First-principles data

formula & system & theory & remark & adsorbate-induced vacuum level shift relative to the adsorbate-free surface [eV] \\
\hline
amorphous HfO2 with 6.7 OH per nm² & intact adsorbed Ru(EtCp)2, coverage 0.84 per nm² & r²SCAN on r²SCAN+rVV10 geometries & one small patch, and a learned potential made the glass & -0.07 \\
NH$_2$-terminated α-cristobalite SiO$_2$(101) (4.9 NH$_2$/nm²) & reacted O3 (split into H2NO (with NH2 from the slab, with no bond to the surface) and O2 (on Si)), at a coverage of 0.61/nm² & r²SCAN on r²SCAN+rVV10 geometries & one of several forms of this termination; the surface is metastable, as it has a lower form; other products may be lower & 0.73 \\
hydroxylated alpha-phase Al$_2$O$_3$ (0001) with 15.3 × 10¹⁴ bridging OH groups per cm² & intact adsorbed (3-aminopropyl)triethoxysilane, at a coverage of 0.73/nm² & r²SCAN on r²SCAN+rVV10 geometries & - & -0.53 \\
clean h-La$_2$O$_3$(0001) surface & intact adsorbed SiMe2(NMe2)2, at a coverage of 0.83/nm² & r²SCAN on r²SCAN+rVV10 geometries & - & 0.16 \\